At the r2SCAN level, a neutral V_N center (site 1 of 4) in Al3N2P in Cm (vs. pure elements, 36 atoms/cell) shows a defect formation energy of 4.52 eV.